r2SCAN predicts that N trapped at a vacancy of Ni in cubic nickel monoaluminide (No. 221) (N coordination: 1 Ni + 4 Al) (remark: not checked against measurements) has a binding energy of interstitial N to the vacancy (positive if they attract, without zero-point energy) of 1.04 eV and a binding energy of interstitial N to the vacancy (positive if they attract, with zero-point energy) of 1.04 eV. r2SCAN gives N trapped at a vacancy of Ti in TiSi2 (Fddd) (N next to 2 Si) (remark: not checked against measurements) a binding energy of interstitial N to the vacancy (positive if they attract, without zero-point energy) of 0.68 eV and a binding energy of interstitial N to the vacancy (positive if they attract, with zero-point energy) of 0.70 eV. r2SCAN on rescaled RPBE geometries gives N trapped at a vacancy in cubic nickel (No. 225) (ferromagnetic phase, 5 Ni in the first coordination shell of N) (remark: not checked against measurements; this functional tends to overestimate metals' moments) a binding energy of interstitial N to the vacancy (positive if they attract, without zero-point energy) of 0.51 eV and a binding energy of interstitial N to the vacancy (positive if they attract, with zero-point energy from RPBE) of 0.51 eV. RPBE on rescaled r2SCAN geometries predicts that N trapped at a vacancy in hexagonal hafnium (No. 194) (N adjacent to 5 Hf) (remark: not checked against measurements; a site further from the vacancy may bind it more) has a binding energy of interstitial N to the vacancy (positive if they attract, without zero-point energy) of -0.41 eV and a binding energy of interstitial N to the vacancy (positive if they attract, with zero-point energy from r2SCAN) of -0.41 eV. r2SCAN+rVV10 on rescaled r2SCAN geometries gives N trapped at a vacancy of Ir in orthorhombic iridium monosilicide (No. 62) (N coordination: 3 Si + 1 Ir) (remark: not checked against measurements) a binding energy of interstitial N to the vacancy (positive if they attract, without zero-point energy) of 1.76 eV and a binding energy of interstitial N to the vacancy (positive if they attract, with zero-point energy from r2SCAN) of 1.77 eV. PBEsol on rescaled r2SCAN geometries predicts that N trapped at a vacancy of Pd in hexagonal palladium silicide (No. 189) (minimum-energy V_Pd site, N neighbors: 2 Si) (remark: not checked against measurements) has a binding energy of interstitial N to the vacancy (positive if they attract, without zero-point energy) of 0.48 eV and a binding energy of interstitial N to the vacancy (positive if they attract, with zero-point energy from r2SCAN) of 0.46 eV. RPBE on rescaled r2SCAN geometries predicts that N trapped at a vacancy of Rh in orthorhombic rhodium silicide (No. 62) (N coordination: 3 Si + 1 Rh) (remark: not checked against measurements) has a binding energy of interstitial N to the vacancy (positive if they attract, without zero-point energy) of 1.98 eV and a binding energy of interstitial N to the vacancy (positive if they attract, with zero-point energy from r2SCAN) of 1.99 eV. RPBE on rescaled r2SCAN geometries predicts that N trapped at a vacancy of Os in cubic OsAl (No. 221) (N coordination: 2 Al + 3 Os) (remark: not checked against measurements) has a binding energy of interstitial N to the vacancy (positive if they attract, without zero-point energy) of 0.68 eV and a binding energy of interstitial N to the vacancy (positive if they attract, with zero-point energy from r2SCAN) of 0.68 eV. RPBE on rescaled r2SCAN geometries gives N trapped at a vacancy of Al in RhAl (Pm-3m) (N next to 4 Al and 1 Rh, one Rh atom moved from its own site to a site of Al) (remark: not checked against measurements) a binding energy of interstitial N to the vacancy (positive if they attract, without zero-point energy) of 0.13 eV and a binding energy of interstitial N to the vacancy (positive if they attract, with zero-point energy from r2SCAN) of 0.13 eV. r2SCAN+rVV10 on rescaled r2SCAN geometries predicts that N trapped at a vacancy of Al in cubic platinum dialuminide (No. 225) (N adjacent to 4 Al, after one Pt hops from its regular site into the Al vacancy) (remark: not checked against measurements; a lower, broken-up form of the interstitial isn't counted) has a binding energy of interstitial N to the vacancy (positive if they attract, without zero-point energy) of 1.04 eV and a binding energy of interstitial N to the vacancy (positive if they attract, with zero-point energy from r2SCAN) of 1.04 eV. r2SCAN predicts that N trapped at a vacancy in V (Im-3m) (N next to 5 V) (remark: not checked against measurements; run without spin, though r2SCAN would give the crystal moments; a site further from the vacancy may bind it more) has a binding energy of interstitial N to the vacancy (positive if they attract, without zero-point energy) of -0.15 eV and a binding energy of interstitial N to the vacancy (positive if they attract, with zero-point energy) of -0.14 eV. r2SCAN+rVV10 on rescaled r2SCAN geometries predicts that N trapped at a vacancy of Ir in IrAl (Pm-3m) (N next to 4 Al and 1 Ir) (remark: not checked against measurements; the real crystal is probably full of vacancies, unlike this ideal one) has a binding energy of interstitial N to the vacancy (positive if they attract, without zero-point energy) of 2.54 eV and a binding energy of interstitial N to the vacancy (positive if they attract, with zero-point energy from r2SCAN) of 2.53 eV. r2SCAN+rVV10 on rescaled r2SCAN geometries gives N trapped at a vacancy of C in TaC (Fm-3m) (N next to 6 Ta) (remark: not checked against measurements) a binding energy of interstitial N to the vacancy (positive if they attract, without zero-point energy) of 5.34 eV and a binding energy of interstitial N to the vacancy (positive if they attract, with zero-point energy from r2SCAN) of 5.40 eV. r2SCAN gives N trapped at a vacancy in cubic palladium (No. 225) (N adjacent to 5 Pd) (remark: not checked against measurements; run without spin, though r2SCAN would give the crystal moments) a binding energy of interstitial N to the vacancy (positive if they attract, without zero-point energy) of 0.34 eV and a binding energy of interstitial N to the vacancy (positive if they attract, with zero-point energy) of 0.35 eV. RPBE on rescaled r2SCAN geometries predicts that N trapped at a vacancy of Al in cubic ruthenium aluminide (No. 221) (N coordinated by 1 Al and 4 Ru, one Ru displaced from its lattice site onto the Al sublattice) (remark: not checked against measurements; the lone vacancy reconstructs, with one Ru atom moved from its own site to a site of Al) has a binding energy of interstitial N to the vacancy (positive if they attract, without zero-point energy) of 0.61 eV and a binding energy of interstitial N to the vacancy (positive if they attract, with zero-point energy from r2SCAN) of 0.60 eV. PBEsol on rescaled r2SCAN geometries predicts that N trapped at a vacancy of Sc in cubic scandium trialuminide (No. 221) (N coordination: 4 Al + 1 Sc) (remark: not checked against measurements) has a binding energy of interstitial N to the vacancy (positive if they attract, without zero-point energy) of 0.20 eV and a binding energy of interstitial N to the vacancy (positive if they attract, with zero-point energy from r2SCAN) of 0.19 eV. RPBE on rescaled r2SCAN geometries predicts that N trapped at a vacancy in cubic platinum (No. 225) (N adjacent to 4 Pt) (remark: not checked against measurements; run without spin, though r2SCAN would give the crystal moments; a site further from the vacancy may bind it more) has a binding energy of interstitial N to the vacancy (positive if they attract, without zero-point energy) of 0.07 eV and a binding energy of interstitial N to the vacancy (positive if they attract, with zero-point energy from r2SCAN) of 0.08 eV.